crystal & symmetry & method & result & measured \\
\hline
CaZnO$_{2}$ & Pna2$_{1}$ & r2SCAN meta-GGA & mass density 4.04 g/cc; energy relative to competing phases 91 meV/atom; cohesive energy of the solid 4.65 eV per atom & - \\
MoSi & P2$_{1}$3 & r2SCAN meta-GGA & mass density 7.18 g/cc; energy relative to competing phases 106 meV/atom; cohesive energy of the solid 5.46 eV per atom; total density of states (TDOS) at E$_{F}$ 0.61 per eV per atom & - \\
Cr$_{23}$C$_{6}$ & Fm$\bar{3}$m & r2SCAN meta-GGA & mass density 6.85 g/cc; energy relative to competing phases 95 meV/atom; cohesive energy of the solid 4.25 eV per atom; total density of states (TDOS) at E$_{F}$ 0.51 per eV per atom & density 6.98 g/cm³ (X-ray), cohesive energy 5.02 eV per atom (cubic, atomization energy from thermochemical data at 298 K) \\
Sb$_{8}$Te$_{9}$ & R$\bar{3}$m & r2SCAN meta-GGA & mass density 6.13 g/cc; energy relative to competing phases -2 meV/atom; cohesive energy of the solid 2.51 eV per atom; total density of states (TDOS) at E$_{F}$ 0.01 per eV per atom & - \\
BaIrO$_{4}$ & P$\bar{1}$ & r2SCAN meta-GGA & mass density 6.62 g/cc; energy relative to competing phases 71 meV/atom; cohesive energy of the solid 5.00 eV per atom & - \\
Ca3MnO4 & C2/m & r2SCAN meta-GGA & mass density 3.83 g/cc; energy relative to competing phases 35 meV/atom; cohesive energy of the solid 5.46 eV per atom & - \\
Cu2MoO5 & C2/m & r2SCAN+U & mass density 4.69 g/cc; energy relative to competing phases 28 meV/atom & - \\
Zn$_{2}$In$_{2}$O$_{5}$ & Cm & r2SCAN meta-GGA & mass density 6.31 g/cc; energy relative to competing phases 93 meV/atom; cohesive energy of the solid 4.10 eV per atom & - \\
Sr$_{4}$Ta$_{25}$O$_{40}$ & P2/m & r2SCAN meta-GGA & mass density 10.42 g/cc; energy relative to competing phases 30 meV/atom; cohesive energy of the solid 7.34 eV per atom; total density of states (TDOS) at E$_{F}$ 0.14 per eV per atom & - \\
Ca$_{30}$FeVO$_{32}$ & P4/mmm & r2SCAN+U & mass density 3.49 g/cc; energy relative to competing phases 27 meV/atom & - \\
Y$_{2}$Ni$_{3}$Ir & R$\bar{3}$m & DFT (PBEsol) & mass density 9.80 g/cc; energy relative to competing phases -12 meV/atom; total density of states (TDOS) at E$_{F}$ 1.09 per eV per atom & - \\
ordered Mg$_{0.5}$Hg$_{0.5}$S & P$\bar{4}$m2 & r2SCAN meta-GGA & mass density 4.95 g/cc; energy relative to competing phases 37 meV/atom; cohesive energy of the solid 2.94 eV per atom & - \\
cadmium diarsenide & Pna2$_{1}$ & r2SCAN+rVV10 & mass density 5.37 g/cc; energy relative to competing phases 23 meV/atom; cohesive energy of the solid 2.59 eV per atom & CdAs2 (I4122): density 5.8 g/cm³ (directly measured) \\
FeCrTeO$_{6}$ & P4$_{2}$nm & r2SCAN meta-GGA & mass density 5.78 g/cc; energy relative to competing phases 0 meV/atom; cohesive energy of the solid 4.71 eV per atom & - \\
Ca$_{2}$Si$_{5}$N$_{8}$ & Cc & r2SCAN+rVV10 & mass density 3.08 g/cc; energy relative to competing phases -32 meV/atom; cohesive energy of the solid 5.92 eV per atom & - \\
WSi$_{2}$O$_{6}$ & C2/c & r2SCAN+U & mass density 5.02 g/cc; energy relative to competing phases 84 meV/atom & - \\
Cs$_{2}$Zn$_{3}$F$_{8}$ & C2/m & r2SCAN meta-GGA & mass density 4.47 g/cc; energy relative to competing phases 38 meV/atom; cohesive energy of the solid 3.69 eV per atom & - \\
Fe3Al & I4/mmm & r2SCAN meta-GGA & mass density 6.66 g/cc; energy relative to competing phases 30 meV/atom; cohesive energy of the solid 4.55 eV per atom; total density of states (TDOS) at E$_{F}$ 0.53 per eV per atom & Fe3Al (Fm-3m): density 6.72 g/cm³ \\
Ti$_{2}$GeO$_{6}$ & P4$_{2}$/mnm & r2SCAN+U+rVV10 & mass density 4.87 g/cc; energy relative to competing phases 25 meV/atom & - \\
ThPtGa & P-62m & r2SCAN meta-GGA & mass density 12.94 g/cc; energy relative to competing phases -42 meV/atom; cohesive energy of the solid 5.94 eV per atom; total density of states (TDOS) at E$_{F}$ 0.35 per eV per atom & - \\
Mg4Ta6O19 & I23 & r2SCAN+rVV10 & mass density 7.22 g/cc; energy relative to competing phases 213 meV/atom; cohesive energy of the solid 6.77 eV per atom & - \\
Cu$_{2}$ZrSe$_{2}$S & C2/m & r2SCAN meta-GGA & mass density 5.51 g/cc; energy relative to competing phases -5 meV/atom; cohesive energy of the solid 4.52 eV per atom & - \\
Zn$_{2}$AlO$_{2}$N & Cmc2$_{1}$ & r2SCAN meta-GGA & mass density 5.01 g/cc; energy relative to competing phases 37 meV/atom; cohesive energy of the solid 4.49 eV per atom & - \\
Bi$_{2}$Fe$_{4}$O$_{9}$ & Pbam & r2SCAN+U & mass density 6.35 g/cc; energy relative to competing phases 0 meV/atom & density 6.51 g/cm³ (orthorhombic, ceramic) \\